Formula; Case; Theory; Remark; Energy barrier measured from the adsorbed state [eV]; Transition-state energy relative to the separated reactants [eV]; Reverse activation barrier measured from the adsorbed final state [eV]; Maximum uphill energy along the full pathway through desorption, from any state to any later one [eV]
low-cristobalite SiO2(101) with 4.9 single silanol groups per square nanometre; "reaction O-Ni(acac)* + H2 → O-NiH* + Hacac (co-reactant's ligand exchange; following O-H* + Ni(acac)2 → O-Ni(acac)* + Hacac; the grafted Ni is bonded to one O and one OH of the surface), periodic surface cell, 1.63 nm²"; HSE06-D3(BJ)//r²SCAN+rVV10; r2SCAN+rVV10 missed its lab check on barriers; 1.44; 1.36; 0.31; 2.06